Computed values

Calculations on an unsupported (1̄01) nanosheet comprising 8 cationic layers of m-ZrO₂ (P21/c) (H₂O coverage of 4 per 35 Å² on each side) with r2SCAN+rVV10 (remark: the same calculation in HSE06 missed its lab check; some molecules are loosely bound and turn easily; sensitive to the arrangement of H; the k-mesh can miss a band edge) yield a mean bulk-based ionization potential (IP) of the top and bottom surfaces of 7.00 eV.

With r2SCAN+rVV10//rev-vdW-DF2, we obtain for the reaction Al(acac)I* → AlI* + acac* on Al-terminated NiAl(100) (acac: acetylacetonate) (remark: this method puts whole depositions too far uphill) a reaction energy E_rxn, non-interacting separate adsorbates of 0.22 eV.